Calculations on HgZn4Te5 [R3m] (+3% uniaxial strain along [1-100], other dimensions held) with r2SCAN yield a ΔE vs. the undeformed cell of 6.438 meV per atom and a uniaxial stress (tension positive) of 2.251 GPa.
With PBEsol, we obtain for B1 CsF (uniaxial strain ∥ [001]: +1.6%) a CBM effective mass of 0.40 mₑ.
Calculations on In₃TePS [P3m1, #156] with HSE06 yield a calculated band gap Eg of 0.0 eV.
With r2SCAN+D4, we obtain for TePBr [P3m1, #156] a CBM effective mass of 0.26 mₑ.
With r2SCAN, we obtain for InCu [P6₃/mmc, #194] (under an applied pressure of 5 GPa) a lattice parameter a of 4.113 Å, a c lattice constant of 4.820 Å, a mass per unit volume of 8.387 g cm⁻³, a mean nearest-neighbor separation of 2.537 Å, a minimum first-shell coordination distance d_min of Cu of 2.410 Å and a longest center-to-vertex distance in the Cu coordination polyhedron of 2.663 Å.
Calculations on ZrNi4Cu [F-43m] with HSE06 yield a calculated band gap Eg of 0.0 eV.
With HSE06, we obtain for ScAlN2 [P3m1] (+2% biaxial strain in the (11-20) plane, other dimensions held) a calculated Eg (direct) of 4.388 eV.
Calculations on Ti2NbRhAl4 [Pmmm] with SevenNet-0 (machine-learned potential) yield a bulk modulus of 151 GPa.
Calculations on TaPd₂Pt [P4/mmm, #123] with r2SCAN yield a mass per unit volume of 15.87 g cm⁻³, a mean nearest-neighbor separation of 2.764 Å, a lattice parameter a of 3.909 Å, a c lattice constant of 4.034 Å and a ⟨dNN⟩ (Ta site, 12-fold coordination) of 2.794 Å.
With PBEsol, we obtain for Ga₂Al₂P₃Sb [R3m, #160] (+2.25% shear, axes [0001] and [1-100]) (remark: without LO-TO splitting) a highest Γ-point phonon frequency of 434 cm^-1.
With PBEsol, we obtain for Mg₄ZnCdS₆ [C2/m, #12] (under an applied pressure of 5 GPa) an ε(0) of 18.
Calculations on Na₂AgTlBr₆ [R3, #146] with LDA (remark: doubtful: the gap is so narrow that the bands may be inverted) yield a reciprocal of the direction-averaged inverse hole effective mass of 1.289 mₑ.
Calculations on ScGaN₂ [Pmmn, #59] with r2SCAN yield an E_form of -1.2 eV atom⁻¹.
With HISS, we obtain for SrNiP [P-6m2, #187] a frequency of the lowest Γ-point optical mode (negative values denote imaginary frequencies) of 133.2 cm^-1.
Calculations on MgCeSn [I4/mmm, #139] with r2SCAN yield a DOS near EF (about ±0.2 eV) of 1.631 states/eV per atom, a DOS spin polarization near EF of 82.93 %, a Hill shear modulus of 38.19 GPa, a polycrystalline Young's modulus (Hill) of 92.39 GPa, an elastic tensor component C11 of 98.55 GPa and an elastic tensor component C12 of 42.56 GPa.
Calculations on HfZrTaNbGe2 [C2/c] with AM05 yield a DOS near EF (about ±0.4 eV) of 0.510 states/eV per atom.
Calculations on fct FePt (uniaxial strain ∥ [100]: +2%) with MEAM (force field) yield a ΔE vs. the undeformed cell of 2.639 meV per atom and a uniaxial stress (tension positive) of 3.135 GPa.
With MACE-MPA-0 (machine-learned potential), we obtain for Cs₂HfCl₆ [Fm-3m, #225] an E_form of -2.2 eV atom⁻¹.
Calculations on InGa₂AlP₄ [P-42m, #111] (ε_biax = +1% in the (001) plane) with PBEsol yield a frequency of the lowest Γ-point optical mode (negative values denote imaginary frequencies) of 79.12 cm^-1.
With HSE06, we obtain for TiV₂TaC₄ [Pmm2, #25] a DOS near EF (about ±0.2 eV) of 0.288 states/eV per atom.
Calculations on Ti₂Si₃C₅ [R3m, #160] with LDA (remark: doubtful: it includes the strain energy of another functional's geometry) yield an E_form of -0.1 eV atom⁻¹.
Calculations on BePbPAs [I212121] with LDA yield a DOS near EF (about ±0.2 eV) of 0.042 states/eV per atom.
With PET-MAD-S 1.6 (machine-learned potential), we obtain for NbWC [P3m1, #156] an E_form of -0.3 eV atom⁻¹.
With r2SCAN+D3(BJ), we obtain for NbSn₃S₂Se₆ [P3m1, #156] (remark: without LO-TO splitting) a highest Γ-point phonon frequency of 339 cm^-1.
Calculations on Zn₂AlIn₃O₈ [R-3m, #166] with PBEsol yield a vt (polycrystal) of 3.286 km/s and a Debye characteristic temperature from elastic data of 479.5 K.
With BEEF-vdW, we obtain for LuBiO₄ [C2/c, #15] a V/N of 13 Å^3/atom.
With PBEsol, we obtain for Ti6Ru2Zn3Cd [I4mm] a V/N of 15 Å^3/atom.
Calculations on TiIrRhAl [I-4m2, #119] with vdW-DF3-opt2 yield an E_form of -1.0 eV atom⁻¹.
Calculations on Hf₃SiO₈ [I-42m, #121] with r2SCAN yield a frequency of the lowest Γ-point optical mode (negative values denote imaginary frequencies) of 87.98 cm^-1.
Calculations on Ga5N4P [Imm2] with PET-MAD-S 1.6 (machine-learned potential) yield a Hill shear modulus of 87.47 GPa, a polycrystalline Young's modulus (Hill) of 220.8 GPa, a polycrystalline Poisson's ratio ν (Hill average) of 0.262, a Vickers hardness (empirical model) of 13.21 GPa, a longitudinal acoustic velocity (polycrystalline average) of 6.930 km/s and a vt (polycrystal) of 3.934 km/s.
Calculations on Ru₆ZnGaSn₄ [P6/mmm, #191] with r2SCAN yield a DOS near EF (about ±0.4 eV) of 0.664 states/eV per atom, a DOS spin polarization near EF of -21.89 % and a highest spin moment of any atom of 1.204 μB.
Calculations on CsRb₂LaI₆ [R3, #146] with rev-vdW-DF2 yield a calculated band gap Eg of 3.6 eV.